Simulation summary

Ca4Sn2S3O5 in Pm / r2SCAN (remark: doubtful: the cell and its end members may not have kept one structure) / Ca2SnO4–Ca2SnS4 mixing energy (Pbam endmembers as reference): 121.3 meV per atom